At the transition-state theory on ωB97M-V//r²SCAN+rVV10 with a CCSD(T) cluster correction level, the reaction SnH4(g) → SnH3* + H* (dissociative adsorption) at the two atoms of one dimer (bare Ge and bare Ge) on otherwise H-covered Si(001)-2×1 (2.36 nm² cell) (remark: r2SCAN+rVV10 missed its lab check on barriers) shows a log10 of the rate constant in s⁻¹ from the adsorbed state at 800 °C of 11.3 and a log10 of the rate constant in s⁻¹ from the adsorbed state at 1000 °C of 11.5.
According to transition-state theory on rev-vdW-DF2//r²SCAN+rVV10, the reaction SiF4(g) → SiF3* + F* (dissociative adsorption) at the two atoms of one dimer (bare Si and bare Si) on Si(001) 2x1 (rest of the surface covered with Cl) (slab area 2.36 nm² per cell) (remark: r2SCAN+rVV10 missed its lab check on barriers) has a log10 of the rate constant (s⁻¹) for reaction from the adsorbed state at 800 °C of 9.3.
At the transition-state theory on ωB97M-V//r²SCAN+rVV10 level, the reaction Hf-O-H* + LaCp3 → Hf-O-La(C5H5)2* + CpH (next cycle's ligand exchange; following O-H* + HfCl4 → O-HfCl3* + HCl and then O-HfCl3* + H2O → O-HfCl2(OH)* + HCl and then O-HfCl2(OH)* + H2O → O-HfCl(OH)2* + HCl and then O-HfCl(OH)2* + H2O → O-Hf(OH)3* + HCl; the grafted Hf is bonded to one O and one OH of the surface) on α-cristobalite SiO2(101) surface with a single-silanol density of 4.9 nm⁻² (periodic surface cell, 1.63 nm²) (remark: r2SCAN+rVV10 missed its lab check on barriers; the products lie above the transition state) shows a log10 of the rate constant in s⁻¹ from the adsorbed state at 100 °C of 0.8, a log10 of the rate constant in s⁻¹ from the adsorbed state at 200 °C of 3.3, a log10 of the rate constant in s⁻¹ from the adsorbed state at 300 °C of 4.9 and a log10 of the rate constant in s⁻¹ from the adsorbed state at 400 °C of 6.0.
According to transition-state theory on rev-vdW-DF2//r²SCAN+rVV10, the reaction O-H* + MoO2Cl2 → O-MoO2Cl* + HCl (first ligand exchange) on GaN(0001), with OH on three in four of the top Ga atoms and H2O on the rest (periodic surface cell, 1.05 nm²) (remark: r2SCAN+rVV10 missed its lab check on barriers; a higher saddle may lie on the way; a lower path may exist; other bonds change too; the polar slab has an unscreened field) has a log10 of the rate constant in s⁻¹ from the adsorbed state at 300 °C of 0.5 and a log10 of the rate constant in s⁻¹ from the adsorbed state at 400 °C of 2.4.
At the transition-state theory on rev-vdW-DF2//r²SCAN+rVV10 level, the reaction C (second layer) + Ge (top layer) → C (top layer) + Ge (second layer) (direct exchange between the top two layers; the two bonded atoms swap places directly, with no adatom or vacancy to help) on H-covered Ge(001)-2×1 (2.56 nm² cell) (remark: not checked against measurements; a structure isn't fully relaxed; the path was followed in a higher electronic state) shows a log10[k(300 °C)/s⁻¹] of -7.6, a log10[k(400 °C)/s⁻¹] of -4.5 and a log10[k(500 °C)/s⁻¹] of -2.1.
At the transition-state theory on rev-vdW-DF2//r²SCAN+rVV10 level, the reaction O-H* + HfCl4 → O-HfCl3* + HCl (first ligand exchange) on hydroxylated α-Al2O3(0001) with 15.3 bridging OH/nm² (periodic surface cell, 1.37 nm²) (remark: r2SCAN+rVV10 missed its lab check on barriers) shows a log10 of the rate constant in s⁻¹ from the adsorbed state at 100 °C of 1.3, a log10 of the rate constant in s⁻¹ from the adsorbed state at 200 °C of 3.8, a log10 of the rate constant in s⁻¹ from the adsorbed state at 300 °C of 5.5 and a log10 of the rate constant in s⁻¹ from the adsorbed state at 400 °C of 6.6.
At the transition-state theory on r²SCAN+rVV10 level, the reaction O-H* + AlCl3 → O-AlCl2* + HCl (first ligand exchange) on mixed OH- and H-terminated Ge(100)-(2×1), one of each on every dimer, OH all on one side of the dimer row (periodic surface cell, 1.28 nm²) (remark: this method missed its lab check on barriers; the products lie above the transition state) shows a log10 of the rate constant in s⁻¹ from the adsorbed state at 100 °C of 2.0, a log10 of the rate constant in s⁻¹ from the adsorbed state at 200 °C of 4.2, a log10 of the rate constant in s⁻¹ from the adsorbed state at 300 °C of 5.7 and a log10 of the rate constant in s⁻¹ from the adsorbed state at 400 °C of 6.7.
At the transition-state theory on ωB97M-V//r²SCAN+rVV10 level, the ligand transfer O* + NbF5 → O-NbF4* + F*, which hands F to a top Zr atom (originally bonded to 6 O) on clean m-ZrO2(-111) (1.33 nm^2 surface supercell) (remark: not checked against measurements; a higher saddle may lie on the way) shows a log10 of the rate constant (s⁻¹) from the adsorbed state at 150 °C of 7.0, a log10 of the rate constant (s⁻¹) from the adsorbed state at 250 °C of 8.1 and a log10 of the rate constant (s⁻¹) from the adsorbed state at 350 °C of 8.8.
At the transition-state theory on RPBE//r²SCAN+rVV10 level, the reaction AsH3(g) → AsH2* + H* (dissociative adsorption) at the two atoms of one dimer (bare Si and bare Si) on clean Si(001)-(2×1) surface with a nearby As atom in the nearest equivalent top site without a bond to the reaction site (periodic surface cell, 2.36 nm²) (remark: r2SCAN+rVV10 missed its lab check on barriers; a lower path may exist; the adsorbed state is at another site) shows a log10 of the rate constant in s⁻¹ from the adsorbed state at 400 °C of 8.7, a log10 of the rate constant in s⁻¹ from the adsorbed state at 600 °C of 9.6, a log10 of the rate constant in s⁻¹ from the adsorbed state at 800 °C of 10.1 and a log10 of the rate constant in s⁻¹ from the adsorbed state at 1000 °C of 10.5.
At the transition-state theory on rev-vdW-DF2//r²SCAN+rVV10 level, the reaction O-H* + HfCl4 → O-HfCl3* + HCl (first ligand exchange) on hydroxylated rutile SnO2(110) with 4.7 terminal and 4.7 bridging OH groups per nm² (periodic surface cell, 1.29 nm²) (remark: r2SCAN+rVV10 missed its lab check on barriers; a higher saddle may lie on the way; a more strongly bound state lies off this path; sensitive to the slab's thickness; the products lie above the transition state) shows a log10 of the rate constant in s⁻¹ from the adsorbed state at 100 °C of 4.7, a log10 of the rate constant in s⁻¹ from the adsorbed state at 200 °C of 6.2, a log10 of the rate constant in s⁻¹ from the adsorbed state at 300 °C of 7.2 and a log10 of the rate constant in s⁻¹ from the adsorbed state at 400 °C of 7.9.
According to transition-state theory on r²SCAN+rVV10, the reaction N-H* + AlCl3 → N-AlCl2* + HCl (first ligand exchange) on NH2- and H-covered AlN(10-10), each outermost Al bearing one NH2 and each outermost N one H (periodic surface cell, 0.93 nm²) (remark: this method missed its lab check on barriers; the products lie above the transition state) has a log10 of the rate constant in s⁻¹ from the adsorbed state at 100 °C of 4.2, a log10 of the rate constant in s⁻¹ from the adsorbed state at 200 °C of 6.0, a log10 of the rate constant in s⁻¹ from the adsorbed state at 300 °C of 7.2 and a log10 of the rate constant in s⁻¹ from the adsorbed state at 400 °C of 8.1.
According to transition-state theory on RPBE//r²SCAN+rVV10, the reaction F* + H* → HF (ligand's removal by adsorbed hydrogen; following HF → F* + H*) on bare Ru(0001) surface (periodic surface cell, 1.01 nm²) (remark: not checked against measurements) has a log10[k(100 °C)/s⁻¹] of 0.1, a log10[k(200 °C)/s⁻¹] of 3.0, a log10[k(300 °C)/s⁻¹] of 4.9 and a log10[k(400 °C)/s⁻¹] of 6.2.
According to transition-state theory on HSE06-D3(BJ)//r²SCAN+rVV10, the reaction H* + H* → H2(g) (recombinative desorption) at the two atoms of one dimer (Si-H and Si-H) on otherwise clean Si0.75Ge0.25(001)-2×1 (periodic surface cell, 2.41 nm²) (remark: r2SCAN+rVV10 missed its lab check on barriers; one random arrangement of the alloy) has a log10[k(400 °C)/s⁻¹] of -4.1, a log10[k(600 °C)/s⁻¹] of 0.0, a log10[k(800 °C)/s⁻¹] of 2.5 and a log10[k(1000 °C)/s⁻¹] of 4.3.
According to transition-state theory on rev-vdW-DF2//r²SCAN+rVV10, the reaction Te (adatom) + Sb (top layer) → Te (top layer) + Sb (adatom) (an adatom's exchange into the top layer) on adsorbate-free GaSb(110) (periodic surface cell, 1.58 nm²) (remark: not checked against measurements; a spin crossing wasn't calculated; a structure isn't fully relaxed; its electronic state is in doubt) has a log10 k (s⁻¹) for barrier crossing starting from an intermediate, 400 °C of 6.1, a log10 k (s⁻¹) for barrier crossing starting from an intermediate, 550 °C of 7.3 and a log10 k (s⁻¹) for barrier crossing starting from an intermediate, 700 °C of 8.1.
At the transition-state theory on rev-vdW-DF2//r²SCAN+rVV10 level, the reaction Si (adatom) + Sb (top layer) → Si (top layer) + Sb (adatom) (an adatom's exchange into the top layer) on adsorbate-free Sb-terminated Si(001) surface with 2×1 periodicity (periodic surface cell, 2.36 nm²) (remark: not checked against measurements) shows a log10[k(400 °C)/s⁻¹] of 8.0, a log10[k(600 °C)/s⁻¹] of 9.0, a log10[k(800 °C)/s⁻¹] of 9.7 and a log10[k(1000 °C)/s⁻¹] of 10.1.
According to transition-state theory on r²SCAN+rVV10, the reaction O-H* + SiH3(NiPr2) → O-SiH3* + HNiPr2 (first ligand exchange) on hydroxylated wurtzite ZnO(0001), with 5.6 bridging OH per nm² (1.08 nm² cell) (remark: this method missed its lab check on barriers; a barrierless path may exist; other bonds change too; the polar slab has an unscreened field; the products lie above the transition state) has a log10 of the rate constant in s⁻¹ from the adsorbed state at 100 °C of 9.3, a log10 of the rate constant in s⁻¹ from the adsorbed state at 200 °C of 10.1, a log10 of the rate constant in s⁻¹ from the adsorbed state at 300 °C of 10.5 and a log10 of the rate constant in s⁻¹ from the adsorbed state at 400 °C of 10.9.
According to transition-state theory on r²SCAN+rVV10, the ligand transfer O* + NbF5 → O-NbF4* + F*, which hands F to a top In atom (originally bonded to 5 O) on (111)-oriented bixbyite In2O3 with a clean surface (1.78 nm^2 surface supercell) (remark: not checked against measurements; a higher saddle may lie on the way) has a log10 of the rate constant (s⁻¹) from the adsorbed state at 150 °C of -0.1, a log10 of the rate constant (s⁻¹) from the adsorbed state at 250 °C of 2.4 and a log10 of the rate constant (s⁻¹) from the adsorbed state at 350 °C of 4.0.
According to transition-state theory on RPBE//r²SCAN+rVV10, the ligand transfer O* + NbF5 → O-NbF4* + F*, which hands F to a top Cu atom (originally bonded to 1 O) on clean Cu2O(111) surface (1.24 nm^2 surface supercell) (remark: not checked against measurements; a higher saddle may lie on the way; a ligand has nearly transferred in the adsorbed state; a lower path may exist; a spin crossing wasn't calculated; a surface atom is also pulled from its site; an electron probably moves on adsorption; its electronic state is in doubt; much of the barrier may be the way back from a partly reacted state; other bonds change too; the surface has already gained unpaired spins) has a log10 of the rate constant (s⁻¹) from the adsorbed state at 150 °C of 6.0, a log10 of the rate constant (s⁻¹) from the adsorbed state at 250 °C of 7.5 and a log10 of the rate constant (s⁻¹) from the adsorbed state at 350 °C of 8.6.
According to transition-state theory on r²SCAN+rVV10, the reaction N-AlMe2* + NH3 → N-AlMe(NH2)* + CH4 (co-reactant's ligand exchange; following N-H* + AlMe3 → N-AlMe2* + CH4; the grafted Al is bonded to one N and two NH2 of the surface) on β-Si3N4 (0001) surface with NH2 and NH densities of 6.0 and 6.0 nm⁻², respectively (periodic surface cell, 1.50 nm²) (remark: this method missed its lab check on barriers) has a log10 of the rate constant in s⁻¹ from the adsorbed state at 300 °C of -2.1 and a log10 of the rate constant in s⁻¹ from the adsorbed state at 400 °C of 0.0.
At the transition-state theory on rev-vdW-DF2//r²SCAN+rVV10 level, the etch step (*C)3SiH + HF(g) + HF(g) → (*C)3SiF + HF(g) + H2(g) (HF replacing H, with a second HF as the proton's relay) on H-terminated 4H-SiC(0001) (one H per surface Si atom) (supercell cross-section 0.98 nm²) (remark: r2SCAN+rVV10 missed its lab check on barriers; on the hexagonally stacked one of this polytype's two terraces) shows a log10 of the rate constant in s⁻¹ for reaction from the adsorbed state at 25 °C of -12.2, a log10 of the rate constant in s⁻¹ for reaction from the adsorbed state at 250 °C of -2.5 and a log10 of the rate constant in s⁻¹ for reaction from the adsorbed state at 600 °C of 2.5.
According to transition-state theory on rev-vdW-DF2//r²SCAN+rVV10, the reaction PH3(g) → PH2* + H* (dissociative adsorption; PH2 goes to the Ga atom and H to the Ge atom) at the two atoms of one dimer (bare Ge and bare Ga) on clean Ge(001)-2×1 (2.56 nm² cell) (remark: r2SCAN+rVV10 missed its lab check on barriers; the adsorbed state is at another site) has a log10 of the rate constant in s⁻¹ from the adsorbed state at 300 °C of 3.3, a log10 of the rate constant in s⁻¹ from the adsorbed state at 400 °C of 4.6 and a log10 of the rate constant in s⁻¹ from the adsorbed state at 500 °C of 5.7.
According to transition-state theory on HSE06-D3(BJ)//r²SCAN+rVV10, the reaction O-H* + O-GaEt2* → (O)2GaEt* + C2H6 (later ligand exchange; following O-H* + GaEt3 → O-GaEt2* + C2H6; the grafted Ga is bonded to one O and one OH of the surface) on hydroxyl-terminated β-Ga2O3(010), 5.8 terminal OH and 5.8 bridging OH per nm² (periodic surface cell, 1.37 nm²) (remark: r2SCAN+rVV10 missed its lab check on barriers) has a log10[k(100 °C)/s⁻¹] of 4.9, a log10[k(200 °C)/s⁻¹] of 6.7, a log10[k(300 °C)/s⁻¹] of 7.8 and a log10[k(400 °C)/s⁻¹] of 8.6.
At the transition-state theory on RPBE//r²SCAN+rVV10 level, the ligand transfer F* + AlCl(CH3)2 → Cl* + AlF(CH3)2, which hands Cl to the added Hf atom (originally bonded to 6 F) on HfF4(100) slab with one more HfF4 unit (1.52 nm^2 surface supercell) (remark: r2SCAN+rVV10 missed its lab check on barriers; a barrierless path may exist; a higher saddle may lie on the way; a lower path may exist; the products lie above the transition state) shows a log10 of the rate constant (s⁻¹) from the adsorbed state at 150 °C of 6.7, a log10 of the rate constant (s⁻¹) from the adsorbed state at 250 °C of 7.8 and a log10 of the rate constant (s⁻¹) from the adsorbed state at 350 °C of 8.6.
At the transition-state theory on RPBE//r²SCAN+rVV10 level, the reaction Mg(C5H5)2(g) → MgC5H5* + C5H5* (dissociative adsorption; MgC5H5 goes to the N atom and C5H5 to the In atom) at two bonded surface atoms (bare In and bare N) on adsorbate-free InN(10-10) (periodic surface cell, 1.61 nm²) (remark: r2SCAN+rVV10 missed its lab check on barriers; a higher saddle may lie on the way; the saddle covers only a later part of the step; the saddle may be that of another motion) shows a log10 k (s⁻¹) for barrier crossing starting from an intermediate, 400 °C of 9.3, a log10 k (s⁻¹) for barrier crossing starting from an intermediate, 550 °C of 9.9 and a log10 k (s⁻¹) for barrier crossing starting from an intermediate, 700 °C of 10.4.